Simulation summary

Calculations on a surface W atom (bonded to 10 W, and to C of the adsorbate; level with the adsorbate-free surface's top heavy atom; one of 2 alike) beside the adsorbed product of the step RuCp2 → Ru(C5H5)* + C5H5* on bare W(110) (coverage 0.88 per nm²) with r²SCAN ΔSCF on r²SCAN+rVV10 geometries (remark: its lab check passed, but had no case like this; the product may have lower forms) yield a W 4f7/2 core-level binding energy (CLBE, Fermi-level reference, aligned to one measured peak) of 31.09 eV, a binding energy offset of the tungsten 4f7/2 photoemission peak from the substrate's own peak of -0.30 eV, a W 4f7/2 CLS in the initial-state approximation, relative to the substrate peak of -0.16 eV and a final-state (screening) contribution to the W 4f7/2 binding energy shift from the substrate line of -0.14 eV.